Computed values

## Ca6NbO8 (space group Fm-3m), (100) surface, ending in O over Ca4O2, from the bulk band edges
DFT (r2SCAN) results
ionization energy: 2.13 eV

## Ti₂Pt₂AlSb(1 0 1) surface (space group I-42d), terminated by half a plane of Pt over TiSb, from the bulk band edges
DFT (r2SCAN) results
electron affinity χ: 3.63 eV